First-principles data

Compound	Symmetry	Case	Method	Result
BaCu2GeSe4	I222	-1.5% biaxial strain in the (001) plane	HSE06	mean atomic volume 26 Å³ per atom
Ga₄InP₃As₂	R3m	[112̄0] axis strained uniaxially by +1%	HSE06	average transverse strain -0.228 %